Calculated properties

## AgBS2 (I-42d, no. 122), (102) face
r2SCAN meta-GGA results
surface energy: 0.30 J/m²

## eta-Ti3NiAl2N, (111) face, spin polarization neglected
r2SCAN meta-GGA results
surface energy: 2.22 J/m²

## Mg2In2Se5 (P-3m1, no. 164), (0001) face
r2SCAN+rVV10 results
surface energy: 0.13 J/m²

## AlAsO3 (Pnma), (101) surface
r2SCAN+rVV10 results
surface energy: 0.60 J/m²

## CrCo3As4 (Pm), (211) surface
r2SCAN meta-GGA results
surface energy: 1.17 J/m²

## Pm4HgS2 (P63/mmc, no. 194), (0001) face
r2SCAN+rVV10 results
surface energy: 0.94 J/m²

## Pd2GaTe (Pmmn, no. 59), (001) face
r2SCAN meta-GGA results
surface energy: 0.42 J/m²

## Mg5Ga6 (Cmmm, no. 65), (151) face
r2SCAN meta-GGA results
surface energy: 0.78 J/m²